Computed values

bare Pt(111), ordered monolayer of the sulfonic acid C4H10O3S (R-SO3H → RSO3* + ½ H2, R = butyl), 4.28 molecules per nm², 2 per cell / BEEF-vdW on rev-vdW-DF2 geometries (remark: this kind of calculation missed its lab check; such changes were mostly too negative; includes a rearrangement of the surface) / change in work function after coating (Δφ) -1.17 eV
w-AlN, Al monovacancy complexed with a Sc substitutional on Al, net spin 1 μB at charge -2 and 0 μB at charge -3, in a metastable form at charge -2 / r²SCAN (remark: such barriers missed their lab check, and real ones can be far lower) / classical e⁻ capture barrier (CCD curve crossing, q_initial = -2) 1.22 eV / Marcus barrier for electron capture in charge state -2 1.63 eV
monoclinic ZrO2, N substitutional on O complexed with a La substitutional on Zr, in its lowest form at each charge / DD-r2SCAN (remark: not checked against measurements) / charge-state +1 relaxation volume, Fermi level pinned to the valence band edge 16.9 Å^3 / relaxation volume in charge state +1 with the Fermi level at the conduction band minimum 17.2 Å^3
amorphous multicomponent oxide with In, Ga and Zn cations in a mole ratio of 1:3:2, O atom (of a hydroxyl; neighbours Zn at 1.94 Å (which has 5 O), In at 2.13 Å (4 O); H at 0.977 Å; 0.98 Å from the defect) at interstitial H (charge -1; as a hydroxyl; nearest metals Zn at 2.3 Å, Zn at 2.4 Å, Ga at 2.6 Å, In at 2.6 Å and In at 3.0 Å) / LAK on r2SCAN geometries (remark: such values missed their lab check; a learned potential made the glass; metals trap two of the electrons, and in HSE06 such forms are almost never as stable as charge +1) / oxygen-17 quadrupolar coupling C_Q 5.93 MHz / quadrupolar asymmetry parameter ηQ 0.79
Ge(SiH3)(OH)F-SiH3 + HO2⁻ reaction in aqueous solution (Ge–Si bond oxidation, SiGe cluster model), 3 further explicit waters, etchant at 1 mol/L, multistep oxidation / ωB97M-V/C-PCM//B3LYP-D4 (remark: this method missed its lab check; the change with temperature is unreliable; ωB97M-V's barriers for Ge and SiGe are far above those from measured etch rates) / base-10 logarithm of the per-bond Eyring rate in s⁻¹ at 80 °C and an etchant concentration of 1 mol L⁻¹ 5.5
vanadium on W's site in free-standing monolayer WSi2N4 / r2SCAN+rVV10 (remark: not checked against measurements) / neutral formation energy with elemental references body-centred cubic vanadium and tungsten -0.19 eV
breaking of the Y-O bond in a cluster model of Y2O3, YF2(H2O)-OY(OH)2(H2O), on reaction with HF in the aqueous phase, 3 further explicit waters, etchant at 1 mol/L, a path on which the metal first binds the new group / ωB97M-V/C-PCM//B3LYP-D4 (remark: this method missed its lab check; the metal has fewer neighbors than in many solids, so may react far more easily than its film; the metal may hold too few waters; ωB97M-V's barriers on metals are below measured ones; forms with a further bridge, which can be much lower, were left out) / Δ‡G at 25 °C (greatest increase from the reactants or any preceding local minimum) 56.5 kJ/mol / base-10 logarithm of the per-bond Eyring rate in s⁻¹ at 25 °C and an etchant concentration of 1 mol L⁻¹ 2.9
amorphous Ta2O5 with 4.7 OH per nm², etch step *Ta + *OH + HF(g) → *Ta-F + H2O(g) (HF turning OH into H2O), at a site with one Ta that starts bonded to O at 1.90, O at 1.90, O at 1.90, O at 2.04, O at 2.09 and O at 2.10 Å, 1.27 nm² cell / r2SCAN+rVV10 (remark: not checked against measurements; a better way to the gas may need less; a higher saddle may lie on the way; one patch of a glass that a learned potential made; other bonds change too; the saddle covers only a later part of the step; the surface is metastable, as it has a lower form) / maximum energy increase from any state to any later state along the reaction path, counting desorption 1.46 eV
(2×1)-reconstructed Ge(100) with SH/H-capped dimers (one of each per dimer), every SH on the same side of the row, etch step (*Ge)2(*GeH)Ge(SH) + HF(g) → (*Ge)(*GeH)GeF(SH) + *GeH (HF breaking the Ge-Ge back bond), at a site where one Ge atom starts bonded to S at 2.26, Ge at 2.45, Ge at 2.46, Ge at 2.50 Å, 1.28 nm² cell / transition-state theory on RPBE//r2SCAN+rVV10 (remark: r2SCAN+rVV10 missed its lab check on barriers; a lower path may exist) / log10 r (r in s⁻¹ per free site) from the gas phase at 1 Torr, 25 °C -26.3 / log10 r (r in s⁻¹ per free site) from the gas phase at 1 Torr, 250 °C -13.9 / log10 r (r in s⁻¹ per free site) from the gas phase at 1 Torr, 600 °C -7.1
O vacancy with added N near the amorphous Al2O3/amorphous InGaZnO4 interface, 2.0 Å into the amorphous Al2O3 from interface 1 / HISS (remark: one site in one model; the defect moves or rebonds away from this site; includes a wider rearrangement of the stack; an unsure charge correction; the same calculation in HSE06 missed its lab check) / Et − Ev (+5/+4), a-InGaZnO4 2.01 eV / Et − Ev (+4/-1), a-InGaZnO4 2.44 eV
a-Ga-Zn-O (cation ratio Ga:Zn = 1:2), Ga atom (with a share of the trapped electrons; neighbours O at 1.88, 1.88 and 1.96 Å; nearest metal Zn at 2.37 Å; 1.71 Å from the defect) at an O vacancy (charge 0; the missing O was bonded to 1 Ga and 3 Zn; nearest metals Zn at 1.4 Å, Ga at 1.7 Å, Zn at 2.5 Å, Zn at 2.7 Å and Zn at 2.8 Å) / LAK ΔSCF on r2SCAN geometries (remark: not checked against measurements; a learned potential made the glass) / ΔBE(Ga 2p) relative to the Ga mean in the defect-free film -0.60 eV
wurtzite GaN with Cr on 8.33% of the cation sites, stress-free, one quasi-random Ga44Cr4N48 cell / HSE06 on r2SCAN+rVV10 geometries (remark: this method missed its lab check) / computed Eg (counting any defect levels) 1.9 eV
SiHCl2 adsorbed on the Si-terminated (112) surface of tetragonal WSi2 precovered with Si at 14.5 nm⁻², 1.24 nm² cell / rev-vdW-DF2 (remark: an adsorbed state may be short-lived; the search may have missed a lower arrangement of the layer) / net adsorbate charge (Bader partitioning of the electron density) -0.18 e / adsorption-induced work function change 0.19 eV / highest adsorbate normal-mode frequency (harmonic approximation) 2151 cm-1
Si0.5Ge0.5(100), with OH on each dimer's Si and H on its Ge, on alternate sides of the row, etch step (*Ge)2(*GeH)Si(OH) + HF(g) + HF(g) → (*Ge)2(*GeH)SiF + HF(g) + H2O(g) (HF replacing OH, with a second HF as the proton's relay), at the Si that starts bonded to O at 1.66, Ge at 2.39, Ge at 2.39 and Ge at 2.46 Å, whose 1.66 Å bond breaks, 1.22 nm² cell / HSE06-D3(BJ)//r2SCAN+rVV10 with a ωB97M-V cluster correction (remark: not checked against measurements; one random arrangement of the alloy) / energy of co-adsorption of both molecules prior to reaction (exothermic negative) -1.28 eV
amorphous In-Zn oxide (In:Zn = 2:1), Zn atom (bonded to 4 O; 3.32 Å from the defect) at an O vacancy holding one H (charge -1; as H on metal; the missing O was bonded to 3 In; nearest metals In at 1.7 Å, In at 1.9 Å, In at 2.2 Å, In at 3.3 Å and In at 3.7 Å) / r²SCAN (remark: such values missed their lab check; a learned potential made the glass; it may ionize in a larger cell; metals trap two of the electrons, and in HSE06 such forms are almost never as stable as charge +1) / ⁶⁷Zn quadrupolar coupling constant C_Q 20.2 MHz / quadrupolar asymmetry parameter ηQ 0.76
ordered Hf0.5Zr0.5O2 [Pc], Ta substitutional on Hf complexed with a La substitutional on Hf, an ordered alloy, in its lowest form at each charge / DD-r2SCAN (remark: the spin is unsure; its two charges lie on unlike sites or axes; not checked against measurements) / (-1/-2) CTL above the VBM 5.65 eV / pressure dependence of the (-1/-2) level above EV, d(ET − EV)/dP 4 meV/GPa / d[EC − ε(-1/-2)]/dP 10 meV/GPa
InGaZnO4 (R3m) with V on 11.1% of the In sites (1.4×10²¹ cm⁻³), crystal with Ga and Zn in separate layers, periodic array of neutral dopants, at the undoped r2SCAN lattice, site symmetry m, no spin-orbit coupling / TASK on r2SCAN geometries (remark: not checked against measurements; another form is close in energy, and other methods may prefer it; the relaxation didn't fully converge) / computed average energy of the lowest majority-spin dopant band in the gap above the VB edge 1.64 eV / computed onset of the lowest majority-spin impurity band in the gap relative to E_VBM 1.59 eV / computed lowest majority-spin in-gap IB top above the VBM 1.70 eV / electron occupancy of the lowest spin-up (majority) impurity band in the gap 100 % / V character of the lowest majority spin in-gap impurity band 87 % / share on V's neighbours of the lowest majority-spin impurity band in the gap 7 %
oxidation of the Si–Ge bond in SiH(GeH3)2-GeH3 (a cluster model of SiGe) by aqueous H2O2 in the presence of NH3, 3 further explicit waters, etchant at 1 mol/L, its parts already together, multistep oxidation / ωB97M-V/SMD//B3LYP-D4 (remark: this method missed its lab check) / Gibbs energy change ΔG for forming the prereaction complex from the separated reactants at 25 °C 27.4 kJ/mol / G(TS1) − G(separated reactants) for Si–O formation at 25 °C 63.4 kJ/mol / Gibbs free energy of the intermediate (adduct) relative to the separated reactants at 25 °C 54.5 kJ/mol / G_rel of TS2 (Ge–O formation, Si–Ge and O–O scission, 25 °C, zero at isolated reactants) 83.8 kJ/mol / ΔGPC relative to isolated reactants (T = 25 °C) -379.0 kJ/mol
am-InGaZnO4, O atom (bonded to 1 In, 1 Ga and 2 Zn; 2.96 Å from the defect) at an O vacancy (charge +2; the missing O was bonded to 1 In, 1 Ga and 2 Zn; nearest metals Zn at 1.9 Å, Ga at 2.0 Å, Zn at 2.4 Å, In at 2.5 Å and Ga at 3.2 Å) / r²SCAN (remark: such values missed their lab check; a learned potential made the glass) / oxygen-17 quadrupolar coupling C_Q 2.68 MHz / quadrupolar asymmetry parameter ηQ 0.77
CaMgSi2O6 in non-crystalline form, one He atom, at one cell's lowest site, centred 2.6 Å from the nearest atom of the undisturbed glass, closest contact He to O 2.65 Å / r2SCAN on r2SCAN+rVV10 geometries (remark: not checked against measurements; a learned potential made the glass) / E_sol (vs. free gas, < 0 if bound) 0.07 eV
a-In-Ga-O (cation ratio In:Ga = 1:1), O atom (bonded to 3 Ga; 3.78 Å from the defect) at interstitial H (charge +1; as a hydroxyl; nearest metals Ga at 2.4 Å, Ga at 2.4 Å, In at 2.8 Å, In at 2.9 Å and Ga at 3.0 Å) / LAK on r2SCAN geometries (remark: such values missed their lab check; a learned potential made the glass; includes a lasting rearrangement of the glass) / oxygen-17 quadrupolar coupling C_Q 5.04 MHz
α-AlF3(01-12) at its sixfold site, top Al atom (originally bonded to 6 F) carrying 1 DME (DME = 1,2-dimethoxyethane), 1.92 nm² cell / r2SCAN+rVV10 / Bader charge of the Al atom 2.66 e / sum of the Bader charges of the ligands 0.08 e / outward movement of the Al atom -0.09 Å / shortest bond distance from the Al atom to the surface 1.76 Å / number of remaining Al–surface bonds 5
wurtzite ZnO:Sn with 2.08% cation-site substitution and 2.08% of cation sites vacant for charge compensation, stress-free, one quasi-random Zn46SnO48 cell / r2SCAN+rVV10 / mass density ρ 5.726 g cm⁻³ / effective frequency of polar phonons polarized perpendicular to c 394 cm-1 / effective polar phonon frequency along c 365 cm-1
bare Co(0001) slab, surface Co atom (bonded to H and 9 Co; level with the adsorbate-free surface's top heavy atom; one of 6 alike) beside the adsorbed product of the step SiH2* → SiH* + H* (earlier: SiH4 dissociates at its bond to H, then the fragment gives H to the face), coverage 1.19 per nm² / r2SCAN ΔSCF on r2SCAN+rVV10 geometries (remark: its lab check passed, but had no case like this; its calibration, in a metal, may not carry over; the product may have lower forms; about the mean of a spin-split line) / Co 2p3/2 core-level binding energy relative to EF (calibrated against one experimental peak) 778.41 eV
gaseous ZrCp(NH2), name: amido(cyclopentadienyl)zirconium / binary-encounter-Bethe (BEB) theory on G0W0 levels//ωB97X-D3(BJ) (remark: not checked against measurements) / maximum total electron ionization cross section σ_max 21.9 Å² / electron kinetic energy at the ionisation cross-section peak (E_peak) 66 eV
gas-phase ligand exchange between SiH(CH3)3 and SiH4 to form SiH2(CH3)2 and SiH3CH3 / PBE0-D3(BJ)//ωB97X-D3(BJ) (remark: not checked against measurements) / ΔH‡ (298 K, singlet path, vs. separated reactants) 270.1 kJ/mol
the reaction HCOOH* → COOH* + H* on Rh(111) precovered with 1.3 acac per nm², 1.57 nm² cell, acac: acetylacetonate / RPBE//rev-vdW-DF2 / Ea from the adsorbed reactant 0.69 eV / reverse barrier referenced to the products adsorbed separately 1.33 eV
hydroxylated anatase TiO2(001), with 4.7 terminal OH per nm², Mo atom (bonded to 6 F, and to O of the surface) of intact adsorbed MoF6, coverage 0.78 per nm² / r2SCAN on r2SCAN+rVV10 geometries (remark: the real surface's full reconstruction is left out; at best metastable, as a reacted form is lower) / net Bader charge of the molybdenum atom in the ground state 3.10 e
the reaction CH3CH(CH3)OH* → CH3CH(CH2)OH* + H* on Ru(0001) precovered with 1.3 dmbd per nm², 1.59 nm² cell, dmbd: 2,3-dimethylbutadiene / r2SCAN+rVV10//rev-vdW-DF2 (remark: the same calculation in rev-vdW-DF2 missed its lab check on clean surfaces' barriers; the clean surface's cell may differ in width) / coverage-induced shift of the transition-state energy from its clean-surface value, both relative to the gas phase 0.31 eV
the reaction TaHCp2* → TaCp2* + H* on N-terminated ε-TaN(10-11) / r2SCAN+rVV10//rev-vdW-DF2 (remark: this method puts whole depositions too far uphill; an adsorbate's ring lies on the surface, and has nearly left its metal) / ΔE_rxn (species adsorbed separately) -0.52 eV
antipolar orthorhombic (Pbca) ZrO2 with Be on 3.12% of the cation sites and compensating vacancies on 1.56% of the O sites, clamped to the polar phase's (111) plane at -2% biaxial strain, in its own lowest orientation, one quasi-random Zr31BeO63 cell / r2SCAN+rVV10 / Be effective coordination number 3.0 / mean Be bond length 1.572 Å / Zr effective coordination number 6.7 / mean Zr bond length 2.135 Å / O effective coordination number 3.3 / mean O bond length 2.106 Å
bare 4H-SiC(11-20), surface C atom (bonded to 3 Si, and to C of the adsorbate; 0.1 Å above the adsorbate-free surface's top heavy atom) beside intact adsorbed acetic acid, coverage 0.93 per nm² / r2SCAN+rVV10 (remark: at best metastable, as a reacted form is lower) / shortest C–Si bond length 1.85 Å / longest C–Si bond 2.00 Å / bond length from surface C to adsorbate C 1.59 Å